Calculations on the (100) AgAl$_{8}$ surface in I4/mmm (12.8 Å thin film) with r²SCAN+SOC yield a work function φ of 4.22 eV.
Calculations on the S$_{\mathrm{O}}$ defect in silver metaborate in I-42d (1 in every 16 substituted) with r2SCAN yield a ΔE$_{sub}$ of 2.12 eV.
Calculations on Ca$_{6}$S$_{5}$ in C2/m with PBEsol+D3(BJ) yield a calculated largest gap near E$_{F}$ of 1.897 eV and a calculated HOMO-LUMO gap of 0.221 eV.
Calculations on GaAlNAs in Pmn21 with PBEsol yield an a of 3.474 Å, a unit cell dimension b of 7.339 Å, a c of 4.856 Å, a ρ of 4.979 g/cc, a mean nearest-neighbour (NN) spacing of 2.054 Å and a shortest interatomic contact of 1.921 Å.
With r²SCAN+D4, we obtain for a neutral H interstitial in Cd2Zn5S7 in R3m (42-atom cell) (remark: doubtful: the moment doesn't fit the electron count, so bands are partly filled on this k-mesh) a total magnetization of the cell of 0.875 μB and a largest atomic spin magnetic moment of 0.161 μB.
Calculations on InAl4As4Sb in R3m with r2SCAN yield a V/N of 25.2 Å³/atom.
With rVV10, we obtain for Al substituting for W (next to 3 S and 3 Te) in Ta2W2S7Te in P3m1 (1 in 8) a density of electronic states g(E) within roughly 0.4 eV on either side of the Fermi level of 0.448 states/eV per atom.
Calculations on the (010) surface of Sc4BBrCl4 in C2/m (7.1 Å film) with r2SCAN yield a density of electronic states g(E) within roughly 0.2 eV on either side of the Fermi level of 0.565 states/eV per atom.
With HSE06, we obtain for the (100) Ga$_{3}$NbTi$_{4}$ surface in I4/mmm (10.9 Å thin film) a work function φ of 4.58 eV.
Calculations on the neutral V$_{\mathrm{O}}$ defect (site 3 of 3) in CdMg$_{2}$O$_{6}$Sn$_{3}$ in Cm (48-site supercell, all Δμ = 0 relative to the elemental phases) with rVV10 yield an energy of formation of 4.24 eV.
Calculations on a film with its surfaces parallel to the (010) planes of Co$_{6}$HfZn$_{5}$ (~12 Å thick ({110} of the parent cubic lattice), outermost Zn replaced by Hg) with PBEsol yield a mean nearest-neighbour (NN) spacing of 2.463 Å, an out-of-plane distance between the outermost atoms of 12.37 Å and a nearest-neighbor distance between a substituted site and the rest of the film of 2.660 Å.
Calculations on PtScTi in P-62m with r²SCAN+D3(BJ) yield a density of electronic states g(E) within roughly 0.4 eV on either side of the Fermi level of 0.774 states/eV per atom.